Simulation summary

PBE0-D3(BJ)/SMD//B3LYP-D4 gives the aqueous reaction S(O)2(OH)(OOH) + SiH2(OH)(SbH2) → H2SO4 + SiH2(OH)(OSbH2) (undissociated molecules at 1 mol/L in pure water, no explicit solvent) (remark: checked against only a few measurements) a ΔG at 25 °C of -423.1 kJ mol⁻¹.
r2SCAN gives one extra Ni atom in carbon-doped silicon oxide (SiCOH) with a 1:3 methyl-to-Si ratio (q = 0 e, averaged over the simulation cells) (remark: not checked against measurements; the glass is a bond-switching model) an activation barrier for moving 10 Å from the ground-state site of 1.33 eV.
HSE06 on r2SCAN geometries gives an O atom (bonded to 1 In and 2 Ga; to 1 In, 2 Ga and 1 Zn without the defect; 2.68 Å from the defect) at an O vacancy (charge 0; the missing O was bonded to 2 In, 1 Ga and 1 Zn; nearest metals Zn at 1.7 Å, In at 2.1 Å, In at 2.1 Å, Ga at 2.5 Å and In at 3.3 Å) in amorphous InGaZnO_x (In/Ga/Zn molar ratio 1/2/1) (remark: such values missed their lab check; a learned potential made the glass) a C_Q (e²qQ/h) of ¹⁷O of 4.00 MHz.
HSE06 predicts that interstitial Ir in β-Si3N4 in P63/m (charge +1, spin 1, about S6 symmetry, nucleus: Ir with 6 N at 2.46 Å and 6 Si at 2.81 Å, part of the defect and with the most spin) (remark: transition-metal guests' couplings missed their lab check; the orbital term is left out, and may be large; the isotropic part lacks core polarization; in a test radical the isotropic part was over 25% off the all-electron value) has an anisotropic ¹⁹³Ir hyperfine constant b (A∥ = a + 2b) of -7.51 MHz.
HSE06 predicts that the F-Si pair (F$_\text{O}$–Si$_\text{Hf}$) in hafnon (HfSiO$_{4}$) (charge +2, spin 1/2, about C1 symmetry, nucleus: Hf with 8 O at 2.05 to 2.56 Å, 2.15 Å from the atom with the most spin) (remark: the isotropic part lacks core polarization) has a ¹⁷⁷Hf A-tensor eigenvalue of smallest magnitude of -14.9 MHz, a ¹⁷⁷Hf principal hyperfine coupling constant (middle by magnitude) of -16.0 MHz and a ¹⁷⁷Hf principal hyperfine coupling constant (largest in magnitude) of -16.7 MHz.
PBEsol ΔSCF on r2SCAN+rVV10 geometries gives a C atom (in CH3; bonded to 3 H, and to 3 Ta of the surface) of reacted SiMe3Cl (split into C2H6Si (on Ta), CH3 (on Ta) and Cl (on Ta)) on bare θ-TaN(0001), ending in Ta (surface concentration Γ = 1.12 nm⁻²) (remark: not checked against measurements; the surface is metastable, as it has a lower form; other products may be lower) a work-function-corrected C 1s BE shift (adsorbate-free surface Φ added) relative to C bonded to 3 H and Si in gas-phase TMSCl of -0.58 eV.
r2SCAN+rVV10 predicts that a short-circuited RuAl(110)/Hf$_{0.5}$Zr$_{0.5}$O$_{2}$(001)/RuAl(110) capacitor with a ferroelectric Pca2_1 film (8 cation planes thick, ordered alloy, CsCl-type RuAl strained to fit the film, abrupt single-domain model, polarization counted from cubic fluorite, with 1/2 O removed and 1/2 N added for each outermost cation at its top interface, polarized toward the top interface) (remark: not checked against measurements; includes any change in the interface's reconstruction) has an energy change from the stoichiometric interface (relative to O2 and N2 at 0 K, uncorrected) of 2.48 eV per O replaced.
PBE0-D3(BJ) on r2SCAN+rVV10 geometries gives the reaction Si-N + H2 → Si-H + H-N of one molecule with one Si-N bond in amorphous Si4O5N2 (at one 1.74 Å bond picked as typical, with the attacked Si bonded to 2 O and 2 N, and the leaving N to 3 Si at angles of 115° and 126° to the bond) (remark: not checked against measurements; a learned potential made the glass) an E(pre-reaction complex) − E(empty glass) − E(free molecule) of 0.00 eV.
ωB97M-V/SMD//B3LYP-D4 gives the NH$_{3}$-mediated oxidation of the Ge-H linkage of cluster Ge(GeH$_{3}$)$_{3}$-H (Ge model) by H$_{2}$O$_{2}$ in H2O (1 mol dm⁻³ preassociated etchant, 3 further water molecules treated explicitly, oxidation in one elementary step) (remark: this method missed its lab check) an E$_{elec}$(RC) rel. to isolated reactants of -32.2 kJ mol⁻¹ and a ΔE$_{el}$(separated reactants → product complex) of -388.9 kJ mol⁻¹.
LAK on r2SCAN geometries gives an O atom (bonded to 3 In and 1 Zn; 3.12 Å from the defect) at an O vacancy (charge 0; the missing O was bonded to 2 In and 2 Zn; nearest metals In at 1.5 Å, In at 2.0 Å, Zn at 2.5 Å, Zn at 2.9 Å and Zn at 3.0 Å) in non-crystalline In-Zn oxide of metal composition In:Zn = 1:3 (remark: such values missed their lab check; a learned potential made the glass; includes a lasting rearrangement of the glass) a C_Q (e²qQ/h) of ¹⁷O of 2.25 MHz.
HSE06 predicts that the Al-Cu pair (Al$_\text{Hf}$–Cu$_\text{i}$) in baddeleyite-type HfO$_{2}$ (charge -1, spin 1/2, about C1 symmetry, nucleus: Al with 5 O at 1.84 to 2.00 Å and 1 Cu at 2.53 Å, part of the defect, 2.53 Å from the atom with the most spin) (remark: this charge is never the stable one) has an e²qQ/h of ²⁷Al of 6.84 MHz, an asymmetry of the EFG tensor of 0.29 and a net spin within the atom's Voronoi cell of 0.000 electrons.
r2SCAN with HSE06 band edges gives Bi replacing Se (Bi$_\text{Se}$) in cubic ZnSe (remark: this method missed its lab check) a lowest stable charge state of -1 e.
PBE0-D3(BJ)//ωB97X-D3(BJ) predicts that the gas-phase ion-pair formation e⁻ + CrCp(CO)2(NO) → Cr(CO)2(NO)⁺ + Cp⁻ + e⁻ (remark: not checked against measurements; the double hybrid and the other functionals disagree; a ground state's spin is unsure) has a thermodynamic threshold energy at 0 K of 9.62 eV.
r2SCAN predicts that an O atom (bonded to 3 In; 2.47 Å from the defect) at interstitial H (charge -1; as H on metal; nearest metals In at 1.8 Å, In at 2.2 Å, In at 2.5 Å, Ga at 3.0 Å and Ga at 3.2 Å) in non-crystalline In-Ga oxide of metal composition In:Ga = 1:1 (remark: such values missed their lab check; a learned potential made the glass; usually not the lowest form at this charge) has a C_Q (e²qQ/h) of ¹⁷O of 4.72 MHz and an asymmetry η$_{Q}$ of the quadrupole coupling tensor of 0.41.
HSE06 predicts that an H interstitial near the HfO$_{2}$/GaAs(110) interface (1.9 Å into the GaAs from interface 2, the lower (110) face of GaAs against HfO2, bonded to 1 As + 1 Ga at charge +1, bonded to 1 Ga at charge -1) (remark: one site in one model; includes a wider rearrangement of the stack; not converged with the cell's size; its depth differs with its charge; this method missed its lab check) has a trap energy E$_{T}$ − E$_{V}$ for the +1/-1 transition, with respect to the GaAs valence band of 0.52 eV, a conduction band minimum of GaAs minus the (+1/-1) charge transition level of 0.73 eV, a +1/-1 CTL referenced to the VBM of amorphous HfO$_{2}$ of 3.65 eV and a CTL (+1/-1) depth below the a-HfO$_{2}$ CBM of 1.91 eV.
binary-encounter-Bethe (BEB) theory on Hartree-Fock orbitals with an ωB97M-V threshold gives gaseous SbCl3(thf) (name: trichloro(tetrahydrofuran)antimony) (remark: this method missed its lab check) a peak electron-impact TICS of 23.9 Å².
r2SCAN predicts that interstitial B at the coincidence interface of IrAl(110) with O-terminated α-quartz SiO2(0001) (most stable site, one solute atom per 1.27 nm², matched at 10:6 surface cells, rotated by 0°, SiO2 strained by 1.4% and -0.6%) (remark: an idealized interface, with no sites tried inside the SiO2; the partner has distorted; the host has moments that may be an artifact) has a minimum B-O distance from the solute of 1.33 Å, a Bader charge on the B solute atom of 1.16 e and a B solute Voronoi volume of 13.1 Å^3.
LAK on r2SCAN geometries gives an O atom (bonded to 3 Ga; 3.48 Å from the defect) at interstitial H (charge +1; as a hydroxyl; nearest metals Ga at 2.5 Å, Ga at 2.5 Å, Ga at 2.8 Å, Ga at 2.9 Å and Ga at 3.2 Å) in a-Ga$_{2}$O$_{3}$ (remark: such values missed their lab check; a learned potential made the glass; includes a lasting rearrangement of the glass) a C_Q (e²qQ/h) of ¹⁷O of 5.74 MHz.
optB88-vdW//rev-vdW-DF2 predicts that the elementary step CH$_{3}$CHCHC* + * → CH$_{2}$CHCHC* + H* on Rh(100) (remark: the same calculation in rev-vdW-DF2 missed its lab check) has a reaction barrier measured from the adsorbed reactant of 0.67 eV.
PBEsol predicts that rs-Zn$_{0.67}$Mg$_{0.33}$O with 4.17% Al and 2.08% charge-compensating vacancies on the cation sites (zero external stress, random alloy modelled by one Zn$_{29}$Mg$_{16}$Al$_{2}$O$_{48}$ SQS) (remark: the same calculation in r2SCAN+rVV10 missed its lab check) has a ΔE relative to wurtzite of 38.8 meV per formula unit.
LAK on r2SCAN geometries gives an In atom (with a share of the trapped electrons; neighbours O at 2.18, 2.22, 2.24 and 2.26 Å; nearest metal In at 2.94 Å; 1.61 Å from the defect) at an O vacancy (charge 0; the missing O was bonded to 3 In; nearest metals In at 1.6 Å, In at 1.8 Å, In at 2.3 Å, Ga at 3.6 Å and In at 3.8 Å) in non-crystalline In-Ga oxide of metal composition In:Ga = 3:1 (remark: such values missed their lab check, which had only other elements; a learned potential made the glass; the sign means little, as η is near 1) a ¹¹⁵In quadrupolar coupling constant C_Q of -169 MHz and an asymmetry η$_{Q}$ of the quadrupole coupling tensor of 0.82.
r2SCAN gives the SrTiO$_{3}$ (100) surface in Pm$\bar{3}$m (cubic perovskite structure, 15.6 Å slab, relaxed in the 1×1 cell, cut between atomic planes 1.95 Å apart, with Sr and O outermost on one side and Ti and O on the other) (remark: in r2SCAN the structure is unstable, or nearly so, even before it's strained; may depend on the slab's thickness; may be a surface state) a vacuum level minus highest occupied level on the cleaved side with Sr and O outermost of 2.80 eV and a vacuum level minus highest occupied level on the cleaved side with Ti and O outermost of 5.55 eV.
r2SCAN molecular dynamics gives a recoiling N atom in BN (hexagonal BN structure, bonded to 3 B, 192-atom cell at 0 K, at r2SCAN+rVV10's lattice, kicked along [1 -0.27 -0.73 -0.74], 64° from pointing at a bonded neighbour, on a line that passes 0.7 Å from the B atom 4.0 Å ahead, one trajectory after a recoil of 29.7 eV) a number of boron vacancies remaining of 0.00, a number of nitrogen vacancies remaining of 1, a number of surviving interstitials, off-site atoms and antisites of 2, a number of same-species replacements of 0.00 and a distance between the initial and final positions of the primary knock-on atom (PKA) of 2.5 Å.
rev-vdW-DF2 predicts that the reaction Ir(Me-amd)(CO)$_{2}$* → Ir(CH$_{3}$NC(CH$_{3}$)NCH$_{2}$)(CO)$_{2}$* + H* on Ir(111) precovered with 23.0 B per nm² (1.61 nm² cell, Me-amd: N,N'-dimethylacetamidinate) (remark: this method missed its lab check on clean surfaces' barriers; the surface itself rearranges; the layer rearranges into a lower form than its reference; the search may have missed a lower arrangement of the layer) has a TS energy vs. gas-phase reactant of -1.95 eV.